First-principles data

With DFT-PBEsol, we obtain for a dilute Pd solute in hexagonal divanadium nitride a solution energy of Pd on the V site of 2.35 eV, a heat of solution of palladium on the vanadium sublattice at the solubility limit of 2.52 eV and a ΔV per Pd-for-V substitution of 3.5 Å^3.